DFT results

Ag1 O4 Te1 (space group C2/c) by r2SCAN meta-GGA => hole mass (at 19° from a) 2.0 m_e, hole mass (at 19° from the normal to the ab plane) 3.9 m_e, hole mass (along b) 6.1 m_e
Cl3 K1 Tl2 (space group Immm) by r2SCAN+rVV10 => hole mass (along b) 0.42 m_e, hole mass (along a) 1.7 m_e, hole mass (along c) 2.3 m_e
Ba2HoPaSb4 (space group P2/m) by r2SCAN+rVV10 => hole mass (at 9° from [101]) 0.20 m_e, hole mass (along b) 0.43 m_e, hole mass (at 6° from [10−1]) 1.9 m_e
InCl4 (space group C2/m) by r2SCAN+rVV10 => hole mass (at 2° from [10−1]) 6.1 m_e, hole mass (at 16° from [101]) 50 m_e
As1 Br1 Ca2 (space group C2/c) by r2SCAN+rVV10 => hole mass (at 5° from c) 0.46 m_e, hole mass (along b) 1.5 m_e, hole mass (at 5° from the normal to the bc plane) 2.0 m_e
Bi1 H2 I1 La2 (space group P-3m1) by r2SCAN meta-GGA => hole mass (in the ab plane) 2.8 m_e, hole mass (along c) 18 m_e
AlTeS3 (space group P21/c) by r2SCAN+rVV10 => hole mass (along [101]) 0.098 m_e, hole mass (along [10−1]) 5.5 m_e, hole mass (along b) 6.4 m_e
Rb1 Se4 Tl2 U1 (space group P2/m) by r2SCAN+rVV10 => hole mass (at 9° from a) 0.71 m_e, hole mass (along b) 1.4 m_e, hole mass (at 9° from the normal to the ab plane) 7.4 m_e
Cs3Y3HfS8 (space group R-3m) by r2SCAN+rVV10 => hole mass (in the ab plane) 0.63 m_e, hole mass (along c) 14 m_e
Bi2 Cs1 K3 Zn1 (space group P63/mmc) by r2SCAN+rVV10 => hole mass (in the ab plane) 18 m_e, hole mass (along c) 0.56 m_e
Cl7 P1 (space group P-421m) by r2SCAN+rVV10 => hole mass (in the ab plane) 22 m_e, hole mass (along c) 24 m_e
Bi1 Li1 Rb1 Tl1 (space group R3m) by r2SCAN+rVV10 => hole mass (in the ab plane) 0.59 m_e, hole mass (along c) 0.28 m_e